Compound, Symmetry, Method, Remark, Result
Bi2MnRhO8, Cmmm, DFT-r2SCAN, -, density of states at the Fermi level 0.21 per eV per atom
Sr3Ce2ZrP6, C2/m, r²SCAN+rVV10, -, cell volume per atom 25.2 A^3/atom
RbPbPaS4, Imma, r²SCAN+rVV10, -, Pa 5f orbital occupancy per atom 1.7; barycentre of the filled part of the Pa 5f band referenced to the valence band edge Ev -1.47 eV; S 3p orbital occupancy per atom 4.5; barycentre of the filled part of the S 3p band referenced to the valence band edge Ev -2.02 eV
CaBi₂PtO₆, R3, DFT-r2SCAN, elastically unstable, elastic constant C15 -23.3 GPa
EuCu₆P₂, P4/mmm, DFT-r2SCAN, -, unscreened Drude plasma frequency ħω_p 4.59 eV; lowest-energy plasmon 15.44 eV; quasi-static Q_LSPR (−ε1/ε2) at 633 nm 0.27; total solar absorptance of an opaque surface 42 %; daylight transmittance of a 10 nm film 38 %; width of the hyperbolic frequency range 0.00 eV
Nb₂NiZn₃, P6₃/mmc, DFT-r2SCAN, -, reflectance at 450 nm 52 %; reflectance at 550 nm 56 %; reflectance at 633 nm 56 %; reflectance at 650 nm 57 %
KHgBr, P4/nmm, r²SCAN+rVV10, -, ΔHf -1.19 eV/atom
ThTiAsO, P4/nmm, DFT-r2SCAN, -, cell volume per atom 17.9 A^3/atom